Computed values

| Crystal | Case | Theory | Remark | Result |
|---|---|---|---|---|
| aqueous Si(OH)F$_{2}$-CH$_{2}$SiH$_{3}$ + H2O reaction (Si–C cleavage, cluster model of SiC or SiCO) | extra explicit H2O: 3, medium: pure water, mechanism: associative | ωB97M-V/C-PCM//B3LYP-D4 | this method missed its lab check | activation free energy at 25 °C (largest rise from the reactants or any earlier minimum) 168.0 kJ mol⁻¹; lg(k/s⁻¹) per bond from Eyring theory in pure H2O at 25 °C -16.6 |
| aqueous cleavage of the Si-N bond of SiF-NH at a corner of the cage Si4(NH)6, whose other corners bear H (a cluster model of silicon nitride) by water | in pure water, 3 extra waters treated explicitly, associative pathway other than the most favorable one found | r2SCAN-D4/SMD//B3LYP-D4 | this method missed its lab check; ωB97M-V's Si-N barriers are far below those from measured etch rates | activation free energy at 25 °C (largest rise from the reactants or any earlier minimum) 70.6 kJ mol⁻¹ |
| aqueous cleavage of the Si-C bond of Si(OH)3-CH2OH (a cluster model of a low-k film, as made or after a plasma) by water | in pure water, 3 extra waters treated explicitly, associative pathway other than the most favorable one found | ωB97M-V/C-PCM//B3LYP-D4 | this method missed its lab check | activation free energy at 25 °C (largest rise from the reactants or any earlier minimum) 166.4 kJ mol⁻¹ |
| Si-N cleavage reaction in the SiN_x wet etch by aqueous NH$_{3}$ (model cluster Si(NH$_{2}$)$_{2}$(OH)-NHSiH$_{3}$) | extra explicit waters: 3, etchant: 1 M, mechanism: associative, path: alternative to the lowest found | ωB97M-V/C-PCM//B3LYP-D4 | this method missed its lab check; ωB97M-V's Si-N barriers are far below those from measured etch rates | activation free energy at 25 °C (largest rise from the reactants or any earlier minimum) 104.7 kJ mol⁻¹ |
| reaction of liquid water with SiH(GeH$_{3}$)$_{2}$-H (a cluster model of SiGe) that breaks the Si-H bond | direct mechanism in pure water, no adduct, 3 extra explicit H2O | ωB97M-V/SMD//B3LYP-D4 | this method missed its lab check | activation free energy at 25 °C (largest rise from the reactants or any earlier minimum) 132.7 kJ mol⁻¹; lg(k/s⁻¹) per bond from Eyring theory in pure H2O at 25 °C -10.5 |
| F⁻ attack on a Si(GeH$_{3}$)F$_{2}$-GeH$_{3}$ cluster representing SiGe with Si–Ge bond rupture in aqueous medium | 3 additional explicit water molecules, 1 M etchant, associative mechanism | ωB97M-V/C-PCM//B3LYP-D4 | this method missed its lab check; ωB97M-V's barriers for Ge and SiGe are far above those from measured etch rates | activation free energy at 25 °C (largest rise from the reactants or any earlier minimum) 40.6 kJ mol⁻¹; log10 of the pseudo-first-order Eyring rate constant per bond in s⁻¹ at 25 °C and 1 mol/L etchant 5.7 |
| the aqueous cleavage of the In-As bond of InCl2(H2O)-AsH2 (a cluster model of InAs) by HF | 3 further explicit waters, etchant at 1 mol/L, a path on which the metal first binds the new group | ωB97M-V/C-PCM//B3LYP-D4 | this method missed its lab check; the metal has fewer neighbors than in many solids, so may react far more easily than its film; the metal may hold too few waters; ωB97M-V's barriers on metals are below measured ones | activation free energy at 25 °C (largest rise from the reactants or any earlier minimum) 85.7 kJ mol⁻¹; log10 of the pseudo-first-order Eyring rate constant per bond in s⁻¹ at 25 °C and 1 mol/L etchant -2.2 |
| Si–Cl bond rupture by F⁻(aq) in the post-halogen-etch silicon model cluster Si(SiH$_{3}$)$_{3}$–Cl | no further explicit waters, etchant at 1 mol/L, direct path with no adduct | DLPNO-CCSD(T)/CBS//B3LYP-D4 plus ωB97M-V/SMD solvation | this method missed its lab check; rough, as its top isn't a saddle; with so few waters the separated reactants lie too high, so the etchant seems too reactive | activation free energy at 25 °C (largest rise from the reactants or any earlier minimum) 21.9 kJ mol⁻¹; log10 of the pseudo-first-order Eyring rate constant per bond in s⁻¹ at 25 °C and 1 mol/L etchant 9.0 |
| aqueous Ge-Sn oxidation by CH3CO3H (GeSn cluster model: GeH$_{2}$(OH)-SnH$_{3}$) | extra explicit H2O: 3, etchant: 1 mol/L, mechanism: one-step oxidation | PBE0-D3(BJ)/SMD//B3LYP-D4 | this method missed its lab check; B3LYP-D4 and ωB97M-V disagree, so the saddle may be misplaced | activation free energy at 25 °C (largest rise from the reactants or any earlier minimum) 102.4 kJ mol⁻¹; log10 of the pseudo-first-order Eyring rate constant per bond in s⁻¹ at 25 °C and 1 mol/L etchant -5.1 |
| Si–Si bond cleavage in the SiGe cluster model SiH$_{2}$(OH)-Si(SiH$_{3}$)(GeH$_{3}$)$_{2}$ by F⁻ in aqueous solution | 3 additional explicit water molecules, 1 M etchant, associative mechanism | PBE0-D3(BJ)/SMD//B3LYP-D4 | this method missed its lab check | activation free energy at 25 °C (largest rise from the reactants or any earlier minimum) 54.8 kJ mol⁻¹; log10 of the pseudo-first-order Eyring rate constant per bond in s⁻¹ at 25 °C and 1 mol/L etchant 3.2 |
| aqueous-phase scission of the indium–nitrogen bond in In(OH)$_{2}$(H$_{2}$O)-NH$_{2}$ (a molecular model for InN) by the OH⁻ ion | 3 extra explicit H2O, [etchant] = 1 M, hydrolysis pathway | ωB97M-V/C-PCM//B3LYP-D4 | this method missed its lab check; the metal has fewer neighbors than in many solids, so may react far more easily than its film; the metal may hold too few waters; ωB97M-V's barriers on metals are below measured ones | activation free energy at 25 °C (largest rise from the reactants or any earlier minimum) 23.2 kJ mol⁻¹; log10 of the pseudo-first-order Eyring rate constant per bond in s⁻¹ at 25 °C and 1 mol/L etchant 8.7 |
| aqueous SiH(NH$_{2}$)$_{2}$-NHSiH$_{3}$ + HF$_{2}$⁻ reaction (Si–N cleavage, cluster model of hydrogen-rich nitride or polysilazane) | 3 additional explicit water molecules, 1 M etchant, associative mechanism | ωB97M-V/SMD//B3LYP-D4 | this method missed its lab check; probably overstates the barrier, as another protonated group would leave first; ωB97M-V's Si-N barriers are far below those from measured etch rates | activation free energy at 25 °C (largest rise from the reactants or any earlier minimum) 66.8 kJ mol⁻¹; log10 of the pseudo-first-order Eyring rate constant per bond in s⁻¹ at 25 °C and 1 mol/L etchant 1.1 |
| aqueous cleavage of the Si-C bond of Si(OH)3-C2H5 (a cluster model of a low-k film, as made or after a plasma) by water | microsolvated by 3 additional waters, in pure water, direct adduct-free channel, not the lowest channel located | ωB97M-V/SMD//B3LYP-D4 | this method missed its lab check | activation free energy at 25 °C (largest rise from the reactants or any earlier minimum) 206.9 kJ mol⁻¹ |
| Si-N cleavage reaction in silicon nitride wet etching by aqueous OH⁻ (model cluster Si(NH$_{2}$)(OH)$_{2}$-NHSiH$_{3}$) | 3 additional explicit water molecules, 1 M etchant, associative mechanism | ωB97M-V/SMD//B3LYP-D4 | this method missed its lab check; probably overstates the barrier, as another protonated group would leave first; ωB97M-V's Si-N barriers are far below those from measured etch rates | activation free energy at 25 °C (largest rise from the reactants or any earlier minimum) 46.5 kJ mol⁻¹; log10 of the pseudo-first-order Eyring rate constant per bond in s⁻¹ at 25 °C and 1 mol/L etchant 4.6 |
| Sn–O bond cleavage in Sn(CH$_{3}$)(OH)$_{2}$-OSn(OH)$_{2}$CH$_{3}$ (tin-oxo photoresist cluster model) by NH$_{3}$ in aqueous solution | 3 additional explicit H₂O, etchant at 1 mol L⁻¹, path starting with binding of the new group at the metal center | r2SCAN-D4/SMD//B3LYP-D4 | this method missed its lab check; the metal has fewer neighbors than in many solids, so may react far more easily than its film; the metal may hold too few waters; ωB97M-V's barriers on metals are below measured ones; forms with a further bridge, which can be much lower, were left out | activation free energy at 25 °C (largest rise from the reactants or any earlier minimum) 23.6 kJ mol⁻¹; log10 of the pseudo-first-order Eyring rate constant per bond in s⁻¹ at 25 °C and 1 mol/L etchant 8.7 |
| aqueous cleavage of the Si-Si bond of SiH(OH)-SiH2 in the ring SiH(OH)(SiH2)4 (a cluster model of amorphous silicon) by water | direct mechanism in pure water, no adduct, 3 extra explicit H2O | LC-ωPBE-D3(BJ)/SMD//B3LYP-D4 | this method missed its lab check | activation free energy at 25 °C (largest rise from the reactants or any earlier minimum) 100.3 kJ mol⁻¹; lg(k/s⁻¹) per bond from Eyring theory in pure H2O at 25 °C -4.8 |
| aqueous cleavage of the Sn-O bond of Sn(CH3)(OH)2-OSn(OH)2CH3 (a cluster model of a tin-oxo resist) by HF2⁻ with NH4⁺ | route starting with metal binding of the new group, in 1 M pre-associated etchant with 3 extra explicit solvent waters | ωB97M-V/C-PCM//B3LYP-D4 | this method missed its lab check; the metal has fewer neighbors than in many solids, so may react far more easily than its film; the metal may hold too few waters; ωB97M-V's barriers on metals are below measured ones; forms with a further bridge, which can be much lower, were left out | activation free energy at 25 °C (largest rise from the reactants or any earlier minimum) 44.5 kJ mol⁻¹; lg(k/s⁻¹) per bond from Eyring theory at 25 °C and c(preassociated etchant) = 1 mol/L 5.0 |
| Ge–O bond cleavage in Ge(OH)$_{2}$F-OGe(OH)$_{3}$ (a cluster model of GeO$_{2}$) by HF together with H$_{3}$O⁺ in aqueous solution | 1 M pre-complexed etchant, +3 explicit H2O, associative route | ωB97M-V/SMD//B3LYP-D4 | this method missed its lab check | activation free energy at 25 °C (largest rise from the reactants or any earlier minimum) 26.0 kJ mol⁻¹; lg(k/s⁻¹) per bond from Eyring theory at 25 °C and c(preassociated etchant) = 1 mol/L 8.2 |
| aqueous cleavage of the In-O bond of In(OH)2(H2O)-OGa(OH)2(H2O) (a cluster model of an oxide of In, Ga, Zn or Sn, such as IGZO or ITO) by F⁻ | 3 additional explicit H₂O, etchant at 1 mol L⁻¹, path starting with binding of the new group at the metal center | ωB97M-V/SMD//B3LYP-D4 | this method missed its lab check; the metal has fewer neighbors than in many solids, so may react far more easily than its film; the metal may hold too few waters; ωB97M-V's barriers on metals are below measured ones; forms with a further bridge, which can be much lower, were left out | activation free energy at 25 °C (largest rise from the reactants or any earlier minimum) 29.9 kJ mol⁻¹; log10 of the pseudo-first-order Eyring rate constant per bond in s⁻¹ at 25 °C and 1 mol/L etchant 7.6 |
| aqueous-phase scission of the silicon–oxygen bond in Si(OH)$_{2}$F-OSi(OH)$_{3}$ (a molecular model for SiO$_{2}$) by the OH⁻ ion | no further explicit waters, etchant at 1 mol/L, associative path | LC-ωPBE-D3(BJ)/SMD//B3LYP-D4 | this method missed its lab check; with so few waters the separated reactants lie too high, so the etchant seems too reactive | activation free energy at 25 °C (largest rise from the reactants or any earlier minimum) 41.9 kJ mol⁻¹; log10 of the pseudo-first-order Eyring rate constant per bond in s⁻¹ at 25 °C and 1 mol/L etchant 5.5 |
| breaking of the germanium-germanium bond in GeH$_{2}$(GeH$_{3}$)-GeH$_{3}$ (a molecular model of germanium) by the OH⁻ ion in water | with 3 extra water molecules treated explicitly, 1 mol L⁻¹ etchant, direct pathway involving no adduct | DLPNO-CCSD(T)/CBS//B3LYP-D4 plus ωB97M-V/SMD solvation | this method missed its lab check; ωB97M-V's barriers for Ge and SiGe are far above those from measured etch rates | activation free energy at 25 °C (largest rise from the reactants or any earlier minimum) 112.3 kJ mol⁻¹; log10 of the pseudo-first-order Eyring rate constant per bond in s⁻¹ at 25 °C and 1 mol/L etchant -6.9 |
| the aqueous oxidation of the Si-H bond of Si(SiH3)2F-H (a cluster model of silicon) by peracetic acid | 3 further explicit waters, etchant at 1 mol/L, multistep oxidation | ωB97M-V/C-PCM//B3LYP-D4 | this method missed its lab check | activation free energy at 25 °C (largest rise from the reactants or any earlier minimum) 103.3 kJ mol⁻¹; log10 of the pseudo-first-order Eyring rate constant per bond in s⁻¹ at 25 °C and 1 mol/L etchant -5.3 |
| aqueous cleavage of the Hf-O bond of Hf(OH)3-OZr(OH)3 (a cluster model of doped or mixed HfO2) by HCl | route starting with metal binding of the new group, in 1 M pre-associated etchant with 3 extra explicit solvent waters | LC-ωPBE-D3(BJ)/SMD//B3LYP-D4 | this method missed its lab check; the metal has fewer neighbors than in many solids, so may react far more easily than its film; the metal may hold too few waters; ωB97M-V's barriers on metals are below measured ones; forms with a further bridge, which can be much lower, were left out | activation free energy at 25 °C (largest rise from the reactants or any earlier minimum) 77.9 kJ mol⁻¹; lg(k/s⁻¹) per bond from Eyring theory at 25 °C and c(preassociated etchant) = 1 mol/L -0.9 |
| B(OH)$_{2}$-OSi(OH)$_{3}$ + HF + H$_{3}$O⁺ reaction in water (B-O cleavage, borosilicate glass cluster model) | microsolvated by 3 additional H2O, c(preassociated etchant) = 1 mol/L, competing associative path, not the lowest path found | PBE0-D3(BJ)/SMD//B3LYP-D4 | this method missed its lab check | activation free energy at 25 °C (largest rise from the reactants or any earlier minimum) 45.9 kJ mol⁻¹ |